Computed values

Formula & Case & Theory & Remark & Result \\
\hline
OH-terminated α-cristobalite SiO$_{2}$(101) with 4.9 single Si-OH groups per nm² & band of the symmetric C-H stretch of CH3 bonded to C (one mode per cell) at the reacting site after the step Hf-O-H* + ZnEt2 → Hf-O-ZnEt* + C2H6 (earlier: HfCl4 binds at O-H and loses Cl as HCl, then H2O replaces the grafted group's Cl with OH, releasing HCl (three times)), cell covering 1.6 square nanometres & r2SCAN+rVV10 & the product may have lower forms & average length of the bonds undergoing the stretching vibration 1.097 Å; axial component of the bond's Cartesian interatomic force constant 28.6 eV/Å² \\
surface step Si$_{3}$H$_{8}$* + I* → SiH$_{3}$SiH$_{2}$SiH$_{2}$* + HI* on the Si-terminated (112) surface of tetragonal MoSi$_{2}$ with 5.6 pre-adsorbed I per nm² & 1.24 nm² of surface per periodic cell & RPBE//rev-vdW-DF2 & the barrier may be far too high, as the path may not begin at the reactant's lowest pose; the surface itself rearranges; the layer rearranges into a higher form than its reference, and a lower one may exist; the search may have missed a lower arrangement of the layer & transition-state destabilization relative to the clean surface, both energies referenced to the gas (positive = less stable) 2.39 eV \\